{"compound": "a-HfO₂ slab with 6.7 surface OH per nm²", "system": "reaction C5H7O2* + H2O → Hacac + OH* at a full inhibitor layer of acetylacetone (enol) (bound by Hacac + OH* → C5H7O2* + H2O; 3.3 per nm²), supercell area of 1.19 nm²", "method": "optB88-vdW//r2SCAN+rVV10", "remark": "r2SCAN+rVV10 missed its lab check on layers' densities and losses; one patch of a glass that a learned potential made; the gaseous product is hardly bound there", "reaction energy to the adsorbed products, relative to the separated reactants [eV]": 1.04}